Computed values

Crystal  Space group  Theory  Remark  ΔH_mix relative to GeN2 (Pa-3) and GeP2 (Pa-3) [meV per atom]
monoclinic Ge2P3N  P21  optB88-vdW  doubtful: the cell and its end members may not have kept one structure  85.05